Simulation summary

According to DFT-r2SCAN, Pd<sub>5</sub>In<sub>7</sub> (I4mm) has a formation energy of -0.51 eV per atom.